transition-state theory on optB88-vdW//r2SCAN+rVV10 predicts that the reaction Ru(tmm)(CO)3 → Ru(tmm)(CO)2* + CO (Ru(tmm)(CO)3 = tricarbonyl(trimethylenemethane)ruthenium) at a full inhibitor layer of HCOOH (bound by HCOOH + OH* → CHO2* + H2O; 4.1 per nm²) on amorphous SiO2 with 4.1×10¹⁴ OH/cm² (1.45 nm² supercell, gas pressure 10 Pa) (remark: not checked against measurements; an unconfirmed saddle; one patch of a glass that a learned potential made; the slab has a lower form; with estimated vibrations) has an Ea(from adsorbed state, 250 °C) in the Arrhenius rate law of 1.63 eV, a log10 of the forward rate constant from the adsorbed state (s⁻¹) at 250 °C of -3.8, a base-10 logarithm of the reverse rate coefficient in s⁻¹ at 250 °C of 12.1 and a log10 of the reaction probability at 250 °C of -16.0.
transition-state theory on r2SCAN+rVV10 predicts that the reaction N-H* + Hf(NMe2)4 → N-Hf(NMe2)3* + HNMe2 (Hf(NMe2)4 = tetrakis(dimethylamido)hafnium) at a full inhibitor layer of CF3COOH (bound by CF3COOH + NH2* → C2O2F3* + NH3; 3.4 per nm²), less one molecule per cell, on amorphous Si3N4 surface with 4.3 NH2 nm⁻² and 4.3 NH nm⁻² (1.16 nm² supercell, gas pressure 10 Pa) (remark: not checked against measurements; its edge-sharing tetrahedra may be unusually reactive; one patch of a glass that a learned potential made; the slab has a lower form; with estimated vibrations) has an Ea(from adsorbed state, 250 °C) in the Arrhenius rate law of 0.59 eV, a log10 of the pre-exponential factor for the reaction from the adsorbed state in s⁻¹ at 250 °C of 9.4, a log10 of the forward rate constant from the adsorbed state (s⁻¹) at 250 °C of 3.7, a base-10 logarithm of the reverse rate coefficient in s⁻¹ at 250 °C of 12.3 and a log10 of the reaction probability at 250 °C of -8.8.